1. orthorhombic Si₂CN₄ (Aea2), Se dopant on a N site (Se(N)), substitutional site 8b, coordination number 1 with C ligands, mean bond length at the site 1.21 Å: r²SCAN net atomic charge of Se from Bader analysis, defect charge state +1 0.02 e, net atomic charge of Se from Bader analysis, defect charge state 0 -0.45 e, net atomic charge of Se from Bader analysis, defect charge state -1 -1.16 e
2. the product complex of the gas-phase ligand exchange MgCp2 + AlCl3 → MgCpCl + AlCpCl2, singlet: ωB97X-D3(BJ) distance between the Al and C atoms that become bonded in the reaction 2.21 Å, bond order (Mayer) of the Al–C bond formed on going from reactants to products 2.29
3. hexagonal AlTa₂C (P6₃/mmc), Ge interstitial (Geᵢ): r²SCAN atomic magnetic moment of germanium 0 μ_B, V_rel 11.9 Å³, shortest Ge-Al interatomic distance 2.35 Å, shortest Ge-Ta interatomic distance 2.79 Å
4. interstitial H near the interface of orthorhombic Hf0.5Zr0.5O2(100) on amorphous SiO2, 2.3 Å into the orthorhombic Hf0.5Zr0.5O2 from interface 1, bonded to 1 O at charge +1, bonded to 1 Si at charge -1: HSE (remark: one site in one model; a metastable level; the H stays a proton, with its electrons on the stack's own atoms; its depth differs with its charge; this method missed its lab check; includes rebonding) mass-weighted distortion ΔQ (0/-1) 9.5 amu^½ Å
5. monoclinic ZrO₂ (P2₁/c), F–Cl defect pair (Fᵢ–Cl(O)), charge -1, spin 1/2, on the O site with 3 Zr at a mean 2.09 Å, about C1 symmetry, nucleus: Zr with 7 O at 2.04 to 2.35 Å and 1 Cl at 3.26 Å, 4.01 Å from the atom with the most spin: r2SCAN on HSE06 geometries net spin within the atom's Voronoi cell 0.033 electrons
6. α-quartz SiO₂, S–Al defect pair (S(O)–Al(Si)), in the q = +3 charge state: r²SCAN (remark: such values missed their lab check) initial-state O 1s core-level shift ΔE_B with respect to the perfect crystal for the atom at 4.2 Å from the defect centre 3.03 eV, initial-state Si 2p core-level shift ΔE_B with respect to the perfect crystal for the atom at 4.5 Å from the defect centre 3.44 eV
7. CaMgSi₂O₆ with an amorphous structure, one H2O molecule, lowest-energy interstitial site of one cell, centre 0.99 Å from the nearest pristine host atom, shortest contact with the host H···O 1.41 Å: r2SCAN on r2SCAN+rVV10 geometries (remark: not checked against measurements; a learned potential made the glass; bonds of the glass change; for the intact gas, which may also react with the glass) binding energy of the dissolved species in the host (free gas as zero, negative if bound) -1.03 eV
8. 6-layer stack of BN in Ab Ca Bc Ca Ab Bc stacking, stacking listed bottom to top, anions in uppercase: rev-vdW-DF2 (remark: not checked against measurements) average electrostatic potential at the atoms of layer 2 relative to those of layer 1 (layers numbered from the bottom) -108.0 mV, average electrostatic potential at the atoms of layer 3 relative to those of layer 2 (layers numbered from the bottom) -134.9 mV, average electrostatic potential at the atoms of layer 4 relative to those of layer 3 (layers numbered from the bottom) 136.8 mV, average electrostatic potential at the atoms of layer 5 relative to those of layer 4 (layers numbered from the bottom) 139.9 mV, average electrostatic potential at the atoms of layer 6 relative to those of layer 5 (layers numbered from the bottom) 108.0 mV
9. reconstructed bare β-Si₃N₄(0001), one impact of a neutral 25 eV Ne atom, θ = 0° from the surface normal, impact parameter b = 1.78 Å (N, depth 0.8 Å) and 0.46 Å (Si, depth 1.9 Å), T_slab = 0 K, depth = 0 at the topmost host atom, negative above: r2SCAN molecular dynamics (remark: one trajectory, not a mean) kinetic energy of the substrate at t = 0.8 fs 0.00 eV, kinetic energy of the substrate at t = 5 fs 0.00 eV, kinetic energy of the substrate at t = 9.3 fs 0.03 eV, kinetic energy of the substrate at t = 13.6 fs 0.28 eV, kinetic energy of the substrate at t = 18.3 fs 3.33 eV, kinetic energy of the substrate at t = 20.5 fs 7.11 eV
10. monoclinic HfO₂ (P2₁/c), Li–Lu defect pair (Liᵢ–Lu(Hf)), lowest-energy configuration for each charge state: DD-r2SCAN (remark: the supercell may bias an open shell's anisotropy; not checked against measurements) dE_f/dε_∥ ((001) biaxial strain, tension positive, charge state +1, E_F = E_VBM) -157 meV/%, dE_f/dε (uniaxial stress ∥ [100], tensile ε > 0, q = +1, E_F = E_VBM) -61 meV/%
11. Pbcn-phase Hf₀.₇₅Zr₀.₂₅O₂ with Si substituting 3.12% of the cations, no applied stress, one SQS realization with cell contents Hf₂₃Zr₈SiO₆₄: r2SCAN+rVV10 mean Bader net atomic charge on silicon 3.31 e, mean Bader net atomic charge on hafnium 2.74 e, mean Bader net atomic charge on zirconium 2.71 e, mean Bader net atomic charge on oxygen -1.37 e
12. atomic H on RuSi(110) (CsCl structure, Ru/Si termination) precovered with 5.1 I nm⁻², slab cell with a surface area of 0.97 nm²: rev-vdW-DF2 (remark: the layer rearranges into a higher form than its reference, and a lower one may exist) q_ads (Bader) -0.13 e, ΔΦ_ads 0.16 eV, highest adsorbate normal-mode frequency (harmonic approximation) 1900 cm-1